Calculated properties

LAK on r²SCAN geometries run on amorphous In-Ga-Zn oxide (In:Ga:Zn = 1:3:6), O atom (bonded to 1 Ga and 3 Zn; 3.38 Å from the defect) at interstitial H (charge +1; as a hydroxyl; nearest metals Zn at 2.2 Å, Zn at 2.4 Å, Zn at 2.4 Å, Ga at 2.6 Å and Zn at 2.8 Å) (remark: such values missed their lab check; a learned potential made the glass; includes a lasting rearrangement of the glass) finished: quadrupole coupling C_Q of ¹⁷O = -2.47 MHz
HSE06-D3(BJ)//r²SCAN+rVV10 with a ωB97M-V cluster correction run on otherwise H-covered Ge(110), reaction SiH3CH3(g) → SiH3* + CH3* (dissociative adsorption) at two bonded surface atoms (bare Ge and bare Ge), 1.36 nm² cell (remark: r2SCAN+rVV10 missed its lab check on barriers) finished: activation barrier (from the adsorbed state) = 1.73 eV, transition-state energy (relative to the separated reactants) = 1.25 eV, reverse barrier = 2.88 eV, overall barrier (largest rise from any state to a later one) = 1.73 eV
HSE06 on r²SCAN+rVV10 geometries run on tetragonal Hf0.5Zr0.5O2 (P42/nmc) with cation sites 12.5% occupied by Mo and 6.25% vacant as charge compensation, zero pressure, one Zr14Hf12Mo4O64 SQS (remark: the same calculation in r2SCAN+rVV10 missed its lab check; the tetragonal cell is distorted, and is tetragonal only on average) finished: energy relative to the polar Pca21 phase = -19.6 meV per formula unit
r²SCAN-D4//ωB97X-D3(BJ) run on gas-phase dissociative ionization e⁻ + C6F14 → n-C4F9⁺ + C2F5 + 2 e⁻, parent molecule: perfluorohexane finished: thermochemical threshold energy at 0 K = 12.27 eV